Compound	Space group	System	observed	Method	Result
BiMg2KSe(12-1) surface	P2_1/c	-	-	r2SCAN+rVV10	specific surface energy 0.41 J m-2
RbBaSb	Pnma	-	-	r2SCAN	modulus of rigidity 8 GPa; Young's modulus E 21 GPa
MgGa2SnAs4	I-42m	(102) surface	-	r2SCAN+rVV10	specific surface energy 0.79 J m-2
GaBi2O5	C2/c	-	-	r2SCAN	absolute reflectance anisotropy between polarizations at 633 nm 5 points; mean interband contribution to Im ε between 800 and 2500 nm 4.4; spectrally averaged (700–1350 nm) volume-normalised absorption of a small nanosphere in water 7.8 μm² per μm³; spectrally averaged (400–700 nm) volume-normalised absorption of a small nanosphere in water 3.6 μm² per μm³
B20 MnSi	P2_13	-	saturation moment per atom = 0.2 μB (B20, spontaneous moment per Mn; helimagnetic in zero field)	PBEsol	total magnetic moment per atom 0.46 Bohr magnetons per atom
CdZnSe2	P-4m2	temperature: 300	-	r2SCAN	r2SCAN Boltzmann-transport lattice thermal conductivity κl along the best-conducting direction at room temperature 7.23 W/m·K; Tr(κL)/3 of the isotopically pure material at room temperature (BTE, r2SCAN functional) 7.18 W/m·K; fractional four-phonon contribution to the inverse lifetime of heat-carrying phonons at room temperature from Boltzmann transport theory at the r2SCAN level 17.8 %; cutoff MFP giving half of the total lattice thermal conductivity at room temperature by the BTE with the r2SCAN meta-GGA 116.1 nm; phononic thermal conductivity κph parallel to the crystallographic a axis at room temperature from the BTE at the r2SCAN level 7.23 W/m·K; r2SCAN lattice thermal conductivity κL in the b direction at room temperature from the phonon Boltzmann equation 7.23 W/m·K
Pt5HgZn4	P4/m	(211) surface	-	r2SCAN	specific surface energy 1.29 J m-2
NbGe2(111) surface	Fddd	-	-	r2SCAN	specific surface energy 1.25 J m-2